Calculated properties

Pd7Ta (I4/mmm) by EAM (force field) (remark: without LO-TO splitting) => highest phonon wavenumber at q = 0 (without LO–TO splitting) 208 cm⁻¹
Ir2RuTiSi5 (P3m1) by PET-OMat-S (machine-learned potential) (remark: without LO-TO splitting) => highest phonon wavenumber at q = 0 (without LO–TO splitting) 325 cm⁻¹
SnW3Mn2 (Cmmm) by PET-OMat-S (machine-learned potential) (remark: without LO-TO splitting) => highest phonon wavenumber at q = 0 (without LO–TO splitting) 232 cm⁻¹
Ni4Cu3 (I4/mmm) by DFT-PBEsol (remark: without LO-TO splitting) => highest phonon wavenumber at q = 0 (without LO–TO splitting) 291 cm⁻¹
Ge3Si3C4 (Imm2) by PET-OMat-S (machine-learned potential) (remark: without LO-TO splitting) => highest phonon wavenumber at q = 0 (without LO–TO splitting) 713 cm⁻¹
Ag2AuIn4 (C2/m) by SevenNet-l3i5 (machine-learned potential) (remark: doubtful: it relaxed to a cell whose proportions differ from the given one's by over 8%; without LO-TO splitting) => highest phonon wavenumber at q = 0 (without LO–TO splitting) 131 cm⁻¹
GdBi2O4Cl (P4/mmm), -2% biaxial strain in the (001) plane by hybrid DFT (HSE06) (remark: without LO-TO splitting) => highest phonon wavenumber at q = 0 (without LO–TO splitting) 570 cm⁻¹
CuBa2LiAs2 (P-6m2) by PET-OMat-S (machine-learned potential) (remark: without LO-TO splitting) => highest phonon wavenumber at q = 0 (without LO–TO splitting) 368 cm⁻¹
TaCoGa2 (Cmcm) by hybrid DFT (HSE06) (remark: without LO-TO splitting) => highest phonon wavenumber at q = 0 (without LO–TO splitting) 296 cm⁻¹
In4SSe5 (C2/m) by PET-OMAD-S (machine-learned potential) (remark: without LO-TO splitting) => highest phonon wavenumber at q = 0 (without LO–TO splitting) 221 cm⁻¹
Tl2Co (Fddd) by MACE-MPA-0 (machine-learned potential) (remark: without LO-TO splitting) => highest phonon wavenumber at q = 0 (without LO–TO splitting) 145 cm⁻¹
Al3Ag4La2Si (P-4m2) by PET-OMat-S (machine-learned potential) (remark: without LO-TO splitting) => highest phonon wavenumber at q = 0 (without LO–TO splitting) 279 cm⁻¹